Calculated properties

Formula, Symmetry, System, Functional, Remark, Theoretical energy gap [eV], expt.
SnAuAg, "F-43m, no. 216", -, rVV10, -, 0.0, -
Ca7Ba2, "P-31m, no. 162", "(10-11) slab, film 10.1 angstroms in thickness", DFT-LDA, -, 0.0, -
Pb5Se2Te3, "I4/mmm, no. 139", "(100) slab, film 8.9 angstroms in thickness", DFT-LDA, -, 0.6, -
Al2Ga3Y, "P-3m1, no. 164", "(11-20) slab, film 4.5 angstroms in thickness", r2SCAN+SOC, -, 0.0, -
Ba2CaTaO6, C2/m, "(010) surface, 5.9 Å film", HSE, -, 0.0, -
Ba2SrAu3In9, Fmm2, -, vdW-DF2, -, 0.0, -
SnGe3S2TeSe, Cm, -, HLE16, -, 0.6, -
Ga2In6Te3Se3S2, "Cm, no. 8", -, rev-vdW-DF2, doubtful: the gap is so narrow that the bands may be crossed or inverted, 0.1, -
LuPd2Si, Pnma, "(100) surface, 7.1 Å film", HSE, -, 0.0, -
PbSn5Te6, C2/m, -, HSE, -, 0.4, -
rock-salt NaCl, Fm-3m, -, HSE06@PBE, -, 6.5, band gap = 8.81 eV
Ti2O3, -, "(11-20) slab, film thickness ~8 Å", HSE, doubtful, 0.4, -
half-Heusler PtYbSb, -, "(110) slab, film 9.2 angstroms in thickness", r²SCAN, -, 0.0, -
SrPb3O4, "Cmmm, no. 65", -, TASK, -, 0.9, -
In3AlO6, P-6m2, "(11-20) surface, 3.4 Å film", HISS, -, 4.1, -
Cu2Pb3SrO6, "C2, no. 5", -, HSE, "doubtful: the cells may be in different spin or electronic states, so their differences needn't come from the stated change", 1.6, -